First-principles data

Calculations on the reaction Al(acac)* + Hacac(g) → Al(acac)2* + H* (on O) at a top Al atom (originally bonded to 3 O) on pristine α-Al<sub>2</sub>O<sub>3</sub>(0001) (lateral cell area of 1.37 nm²) with RPBE//r2SCAN+rVV10 (remark: not checked against measurements; a state may be metastable; crowded by its periodic images) yield a ligand uptake energy (negative = exothermic) of -1.10 eV. Calculations on the reaction Al* + F* + Ga(NMe2)3(g) → Al(NMe2)* + GaF(NMe2)2(g) at the added Al atom (originally bonded to 5 F) on α-AlF<sub>3</sub>(01-12) with one extra AlF<sub>3</sub> formula unit (lateral cell area of 1.92 nm²) with HSE06-D3(BJ)//r2SCAN+rVV10 (remark: not checked against measurements) yield a ligand uptake energy (negative = exothermic) of -0.37 eV. Calculations on the reaction Hf(acac)* + F* + Sn(acac)2(g) → Hf(acac)2* + SnF(acac)(g) at the added Hf atom (originally bonded to 6 F) on HfF<sub>4</sub>(100) slab with one more HfF<sub>4</sub> unit (lateral cell area of 1.52 nm²) with rev-vdW-DF2//r2SCAN+rVV10 (remark: not checked against measurements) yield a ligand uptake energy (negative = exothermic) of -0.65 eV. With RPBE//r2SCAN+rVV10, we obtain for the reaction Hf* + F* + SiH4(g) → HfH* + SiH3F(g) at a top Hf atom (originally bonded to already come out onto the surface, 6.3 Å from its site, and has 6 F) on F-terminated m-HfO<sub>2</sub>(-111) (18.3 F nm⁻²) (rebuilt surface geometry, in-plane cell area 1.31 nm²) (remark: not checked against measurements; the surface has many rebuilt forms, and lower ones may exist; the surface is metastable, as it has a lower form) a ligand uptake energy (negative = exothermic) of 1.83 eV. Calculations on the reaction Zr(Me2amd)* + F* + H(Me2amd)(g) → Zr(Me2amd)2* + HF(g) (Me2amd = N,N'-dimethylacetamidinate) at the added Zr atom (originally bonded to 6 F) on β-ZrF4(100) with one added ZrF4 unit (1.54 nm² cell) with rev-vdW-DF2//r2SCAN+rVV10 (remark: not checked against measurements) yield a ligand uptake energy (negative = exothermic) of 0.20 eV.